DFT results

gaseous [BMe2(NH2)]2 was studied in PBE0-D3(BJ), where its permanent dipole moment equals 0.00 D, its energy of the highest occupied molecular orbital equals -7.58 eV, its calculated frontier orbital energy gap equals 7.20 eV, its ZPVE equals 567.1 kJ mol⁻¹, its standard molar entropy at 298 K equals 396 J/(mol K) and its harmonic vibrational frequency of the most intense IR band equals 1095 1/cm.
Within transition-state theory on ωB97M(2)//PBE0-D3(BJ), the gas-phase reaction GaH2(nPr) → GaH3 + propene (remark: not checked against measurements) is found to have a lg(k∞/s⁻¹) at T = 200 °C of -1.6, a lg(k∞/s⁻¹) at T = 300 °C of 0.9 and a lg(k∞/s⁻¹) at T = 400 °C of 2.7.